First-principles data

crystal & space group & case & functional & remark & highest zone-center phonon frequency [cm⁻¹] \\
\hline
Sn2Ge9C & P3m1 & - & SevenNet-0 (machine-learned potential) & doubtful: it relaxed to a cell whose proportions differ from the given one's by over 8%; without LO-TO splitting & 509 \\
Hf2CuGe & P4/mmm & - & HSEsol & without LO-TO splitting & 216 \\
Sb3GaP4 & P3m1 & on the lattice of In3GaP4 & r2SCAN & without LO-TO splitting & 360 \\
SrMg2Y & P4/mmm & - & MACE-MPA-0 (machine-learned potential) & without LO-TO splitting & 184 \\
SrSnF6 & R-3m & - & PET-MAD-S 1.6+D3(BJ) (machine-learned potential) & without LO-TO splitting & 604 \\
CoPt7 & Fm-3m & - & PBEsol & without LO-TO splitting & 211 \\
CaFePtSi2 & I-4m2 & - & HSE06 & without LO-TO splitting & 417 \\
strontium orthogermanate (Sr2GeO4) & P2_1/m & pressure: 6 GPa & r2SCAN & without LO-TO splitting & 779 \\
Sn2O3 & P21/c & - & r2SCAN & without LO-TO splitting & 648 \\
RhSn2 & I4/mcm & (110) in-plane biaxial strain of +3% & PBEsol & without LO-TO splitting & 207 \\
silver phosphate (Ag3PO4) & P-3m1 & -0.5% axial strain in the [11-20] direction & HSE06 & without LO-TO splitting & 1029 \\
CoAl3 & Cmcm & - & EAM (force field) & without LO-TO splitting & 316 \\